Simulation summary

At the r2SCAN ΔSCF on r2SCAN+rVV10 geometries level, a surface Ti atom (bonded to 8 Si, and to S of the adsorbate; 0.1 Å below the adsorbate-free surface's top heavy atom) beside reacted SF4 (split into S (on Si and Ti), 3 × F (on Ti) and F (on Si and Ti)) on bare C54-TiSi2(001) (coverage 0.64 per nm²) (remark: its lab check passed, but had no case like this; the thin slab distorts; the surface is metastable, as it has a lower form; its calibration, in a metal, may not carry over; other products may be lower) shows a Ti 2p3/2 BE (vs. EF, one-point calibration to experiment) of 453.79 eV.
According to r2SCAN ΔSCF on r2SCAN+rVV10 geometries, a surface Ti atom (bonded to 5 O, and to N of the adsorbate; 1.6 Å below the adsorbate-free surface's top heavy atom) beside intact adsorbed NH3 on hydroxylated anatase TiO2(001) surface (4.7 terminal OH/nm²) (coverage 0.78 per nm²) (remark: the real surface's full reconstruction is left out; its calibration, in a metal, may not carry over; at best metastable, as a reacted form is lower; less sure for a transition metal in a compound) has a Ti 2p3/2 binding energy (referenced to the vacuum level of the adsorbate-free surface, calibrated to one measured line) of 463.44 eV.
According to r2SCAN ΔSCF on r2SCAN+rVV10 geometries, a surface Ti atom (bonded to 5 N, and to F of the adsorbate; 0.2 Å above the adsorbate-free surface's top heavy atom; one of 3 alike) beside reacted SF4 (split into FS (on Ti) and 3 × F (on Ti)) on bare, unpassivated (100) TiN (coverage 0.86 per nm²) (remark: its lab check passed, but had no case like this; its calibration, in a metal, may not carry over; other products may be lower) has a Ti 2p3/2 BE (vs. EF, one-point calibration to experiment) of 455.73 eV.